crystal, space group, system, functional, remark, result, experiment
Ta5W2Fe6, "R-3m, no. 166", "double counting: fixed, bands: pbesol, kelvin: 600", "PBEsol+DMFT at 600 K with a fixed double counting, paramagnetic", -, "Eg (DMFT, paramagnetic) 0.0 eV; mass renormalisation factor within DMFT 1.84; electronic specific heat coefficient γ per formula unit from dynamical mean-field theory 122.1 mJ/(mol K²); DMFT long-time local moment along one axis in the paramagnetic state, maximum over sites 0.80 μB; largest equal-time local moment ⟨m_z²⟩^(1/2) from dynamical mean-field theory (DMFT) 1.96 μB", -
BaNi3Se4, "P2, no. 3", -, r²SCAN, -, volumetric mass density 5.36 g cm⁻³; formation energy with respect to competing phases 117 meV per atom; atomization energy per atom 4.00 eV/atom, -
Sr2SeI2, "R-3m, no. 166", -, derived from diffusion Monte Carlo on cohesion (with LDA's fixed nodes) and from the RPA on formation and cohesion (on r2SCAN's orbitals), -, cohesive-energy deficit in the random-phase approximation (RPA) 0.20 eV/atom, -
CrAu7Bi, "C2/m, no. 12", -, r²SCAN, the magnetic order is undecided, maximum local magnetic moment 3.80 μB; ferromagnetic stabilization energy relative to the lowest competing magnetic order -56 meV per magnetic atom, -
YMn2Si2, "I4/mmm, no. 139", (116) facet, r²SCAN, -, E_vac − EF 3.73 eV, -
MnFe, "P4/nmm, no. 129", (103) facet, r²SCAN, -, surface energy 2.13 J/m2, -
Ge2IrO6, C2/c, -, r²SCAN, -, E_f -1.32 eV/atom, -
Cr2B, I4/mcm, "(332) surface, no spin", r²SCAN, -, E_vac − EF 4.70 eV, Cr2B (phase not stated): work function 2.58 eV (298 K)